{"compound": "m-hafnium dioxide", "system": "Hf-site In next to the Li interstitial (In_Hf–Li_i)", "method": "DFT-HSE06", "spin magnetic moment in the +1 charge state [μ_B]": 1, "spin magnetic moment in the 0 charge state [μ_B]": 0}